First-principles data

PET-OMat-S (machine-learned potential) predicts that TaHf2W3 in P4/mmm has a K_0 of 180 GPa.